First-principles data

1. CaSn3O4, two-dimensional (2D) nanosheet: rVV10 (remark: doubtful) IP 5.2 eV
2. Mo2Se3S, two-dimensional (2D) nanosheet: DFT (PBEsol) (remark: doubtful) IP 5.7 eV
3. VReS4, sheet, +4.5% uniaxial strain along a shortest lattice vector, other dimensions held: r2SCAN meta-GGA IP 5.7 eV
4. BiSbSeTe2, two-dimensional (2D) nanosheet, biaxially strained in plane by +2%: rVV10 (remark: doubtful) IP 5.6 eV